Computed values

With DFT-LDA, we obtain for HfTi2VO8 in P2 (-1% uniaxial deformation along [010]) a cell length a of 5.363 Å, a length of lattice vector b of 5.294 Å, a unit cell dimension c of 5.549 Å, a density ρ of 5.455 g cm⁻³, a ⟨dNN⟩ of 1.901 Å and a shortest V–neighbor distance in the first coordination shell of 1.876 Å.

Calculations on FePdCo2 in I4/mmm (under biaxial strain of +2.4% in the (001) plane, other dimensions fixed) with WC yield a density of states within about 0.2 eV of the Fermi energy of 1.080 states/eV per atom, a Fermi-surface average of vF of 3.023 10⁵ m/s, an electron spin polarization in an energy window around EF of -71.89 % and a largest local magnetic moment (spin contribution) of 2.850 μB.

With DFT (PBE), we obtain for Sn2CGe in P-4m2 a cell volume per atom of 22.5 Å3/atom.

Calculations on a sheet of WSSe (+1.2% biaxial strain in its plane) with Stillinger-Weber (force field) yield a lowest q = 0 optical phonon frequency ν_opt (minus sign if imaginary) of 201.0 cm⁻¹.

Calculations on Ga4N3P in P-43m with PET-OMAD-S (machine-learned potential) (remark: without LO-TO splitting) yield an ω_max(Γ) of 556 cm⁻¹.

With PET-MAD-S 1.6 (machine-learned potential), we obtain for In3AlSbAs3 in P3m1 a C44 of 22.26 GPa, a ν_VRH of 0.297, an empirical-model Hv of 3.888 GPa, a speed of sound (longitudinal, polycrystalline) of 4.132 km/s, a transverse wave speed cT in a polycrystalline solid of 2.219 km/s and a θD^el of 241.5 K.

With DFT (PBEsol), we obtain for tantalum carbide (TaC) in F-43m a density of states within about 0.2 eV of the Fermi energy of 0.360 states/eV per atom, a Fermi-surface average of vF of 6.948 10⁵ m/s, a Hill shear modulus of 83.21 GPa, a polycrystalline Young's modulus (Hill) of 223.6 GPa, a C11 of 340.1 GPa and a C12 of 187.4 GPa. Experiment gives TaC (B1, Fm-3m) a shear modulus of 220 GPa (300 K). Experiment gives TaC (Fm-3m) a Young's modulus of 560 GPa.

Calculations on Ca2H3NO6 in P-62m with DFT (PBEsol) yield a ΔHf of -1.67 eV atom⁻¹.

With PBE+D3(BJ), we obtain for Mo3ReS8 in P-6m2 (-1.2% biaxial strain in the (0001) plane) a cell volume per atom of 16.8 Å3/atom.

Calculations on ordered Sn0.25Si0.25Ge0.5 in P3m1 (external pressure of 6 GPa) with MACE-MPA-0 (machine-learned potential) yield a cell volume per atom of 23.4 Å3/atom.

Calculations on B2 cesium chloride (under biaxial strain of +1.5% in the (001) plane, other dimensions fixed) with GW (G0W0@LDA) yield a computed minimum direct energy gap of 7.683 eV. In the lab, unstrained CsCl (CsCl type, Pm-3m) shows a band gap of 8.3 eV (mostly low-temperature values).

With MACE-MPA-0+D3(BJ) (machine-learned potential), we obtain for ScSb3SeTe5 in Cm (remark: doubtful: it relaxed to a cell whose proportions differ from the given one's by over 8%) a Hill shear modulus of 17.29 GPa, a polycrystalline Young's modulus (Hill) of 44.30 GPa, a ν_VRH of 0.281, a speed of sound (longitudinal, polycrystalline) of 2.933 km/s, a transverse wave speed cT in a polycrystalline solid of 1.619 km/s and a θD^el of 176.1 K.